| compound | system | method | remark | Bader charge on Ru in the ground state [e] | Bader charge of Ru with the core hole (hole charge included) [e] |
|---|---|---|---|---|---|
| Ru(0001), with a quarter layer of O in hcp hollows (2×2) | surface Ru atom (bonded to O and 9 Ru, and to C and W of the adsorbate; 1.1 Å below the adsorbate-free surface's top heavy atom; one of 2 alike) beside reacted W(CO)6 (split into C5O5W (on Ru) and CO (on Ru)), coverage 0.99 per nm² | r2SCAN on r2SCAN+rVV10 geometries | other products may be lower | 0.18 | -0.12 |